Formula & Symmetry & System & Method & Isotropic ¹⁷O hyperfine coupling a [MHz] & Axial ¹⁷O hyperfine coupling b (A∥ = a + 2b) [MHz] & Quadrupole coupling eQVzz/h of ¹⁷O [MHz] & Net spin on the atom (in its Voronoi cell) [electrons] \\
\hline
alpha-quartz SiO2 & P3221 & Mg on Si's site next to interstitial F, charge -2, spin 1/2, about C1 symmetry, nucleus: O with 2 Si at 1.59 to 1.69 Å, 2.34 Å from the atom with the most spin & DD-PBE0 on HSE06 geometries & -13.3 & -7.92 & -4.88 & 0.038 \\